First-principles data

| Crystal | Space group | System | Method | Remark | Energy of substitution [eV] |
|---|---|---|---|---|---|
| Ga5Al2Sb7 | P1 | Pb substituting for Ga (site 1 of 3), 1 in 10 | TM | doubtful: it includes the strain energy of another functional's geometry | 1.3 |
| ZrPt₂S₃Se₃ | P3m1, No. 156 | arsenic replacing selenium (site 2 of 3), 1 in 12 | r²SCAN+rVV10 | - | 0.6 |